We ran HSE06 (partly with r2SCAN force constants) + T-matrix and Boltzmann transport on Ge(Zn) in wurtzite zinc monoxide (defect charge +2, conc. 1E20 cm-3, w/o free-carrier scattering, directional avg.) (remark: the same calculation in r2SCAN missed its lab check on dopants that give free carriers; the defect's scattering is probably a little low) and found that its phonon thermal conductivity at 300 K with defect-induced force-constant changes but no mass difference is 41.9 W/(m K).

When Hᵢ in α-aluminium oxide ([defect] = 1×10²⁰ cm⁻³, q = +1, ignoring scattering from mobile carriers) is calculated with PBEsol (partly with r2SCAN force constants) + T-matrix and Boltzmann transport (remark: the same calculation in r2SCAN missed its lab check on dopants that give free carriers; the defect's scattering is probably a little low), the κL (⊥ c, 300 K) is 33.5 W/(m K) and the phonon thermal conductivity parallel to the c-axis at T = 300 K is 34.0 W/(m K).

We ran PBEsol (partly with r2SCAN force constants) + T-matrix and Boltzmann transport on Al on C's site in 3C-SiC in F-43m (charge +1, 2 unpaired electrons, no free-carrier scattering, 1e20 defects/cm³) (remark: the same calculation in r2SCAN missed its lab check on dopants that give free carriers; the defect's scattering is probably a little low; leaves out scattering by the defect's spin or reorientation; may not be converged in the phonon mesh; rough, as its electronic state depends on the k-points; sensitive to a small gap between the defect's levels) and found that its phonon thermal conductivity at 300 K with defect-induced force-constant changes but no mass difference is 176 W/(m K).

We ran r2SCAN + T-matrix and Boltzmann transport on V on Sn's site in rutile SnO2 in P42/mnm (charge +1, no free-carrier scattering, 1e20 defects/cm³, averaged over directions) (remark: this method missed its lab check on dopants that give free carriers; the defect's scattering is probably a little low; the change in the bonds probably reaches beyond the atoms calculated) and found that its phonon thermal conductivity at 300 K with mean free paths limited to 20 nm by boundary scattering is 10.3 W/(m K), its phonon thermal conductivity at 300 K with mean free paths limited to 100 nm by boundary scattering is 18.6 W/(m K) and its phonon thermal conductivity at 300 K with mean free paths limited to 1000 nm by boundary scattering is 28.5 W/(m K).

When Mg(Si) in β-trisilicon tetranitride (defect charge -2, conc. 1E20 cm-3, w/o free-carrier scattering, directional avg.) is calculated with PBEsol (partly with r2SCAN force constants) + T-matrix and Boltzmann transport (remark: the same calculation in r2SCAN missed its lab check on dopants that give free carriers; the defect's scattering is probably a little low; this method makes the pure crystal's conductivity far too high), the phonon thermal conductivity at 300 K with defect-induced force-constant changes but no mass difference is 82.9 W/(m K).

We ran PBEsol (partly with r2SCAN force constants) + T-matrix and Boltzmann transport on O(As) in zinc blende gallium monoarsenide in F4̄3m, cubic ([defect] = 1×10²⁰ cm⁻³, q = +1, ignoring scattering from mobile carriers) (remark: the same calculation in r2SCAN missed its lab check on dopants that give free carriers) and found that its phonon thermal conductivity at 300 K with the defect's mass mismatch but unchanged force constants is 31.6 W/(m K).

We ran PBEsol (partly with r2SCAN force constants) + T-matrix and Boltzmann transport on P(O) in IGZO in R3m, rhombohedral (ordered structure, O site coordinated by 3 Ga and 1 Zn, -1 charge state, electron-phonon scattering neglected, directionally averaged) (remark: the same calculation in r2SCAN missed its lab check on dopants that give free carriers; the defect's scattering is probably a little low; the real, disordered material conducts heat much less well) and found that its phonon thermal conductivity at 300 K and a defect density of 1 × 10¹⁷ cm⁻³ is 23.2 W/(m K), its 300 K lattice thermal conductivity at a defect density of 1E18 cm-3 is 23.0 W/(m K), its phonon contribution to the thermal conductivity at 300 K with 1 × 10¹⁹ defects per cm³ is 21.4 W/(m K), its κ_latt(300 K) at a defect concentration of 1×10²⁰ cm⁻³ is 15.9 W/(m K) and its κL at 300 K with 1 × 10²¹ defects/cm³ is 8.28 W/(m K).

We ran HSE06 (partly with r2SCAN force constants) + T-matrix and Boltzmann transport on Oᵢ in diamond (carbon) (neutral point defects, number density 1·10²⁰ cm⁻³) (remark: the same calculation in r2SCAN missed its lab check; from a small supercell, whose images affect the defect strongly) and found that its phonon thermal conductivity at 300 K with mean free paths limited to 20 nm by boundary scattering is 68.2 W/(m K), its phonon thermal conductivity at 300 K with mean free paths limited to 100 nm by boundary scattering is 209 W/(m K) and its phonon thermal conductivity at 300 K with mean free paths limited to 1000 nm by boundary scattering is 527 W/(m K).